First-principles data

Formula & Theory & Remark & Log10 of the equilibrium constant at 25 °C \\
\hline
aqueous equilibrium [Sb(OH)3] + Br⁻ + H⁺ ⇌ [SbBr(OH)2(H2O)] & PBE0-D3(BJ)/SMD//B3LYP-D4 with 12 explicit outer waters & not checked against measurements, and ωB97M-V/SMD's mean absolute error on binding constants is 2.5 log units & -0.5 \\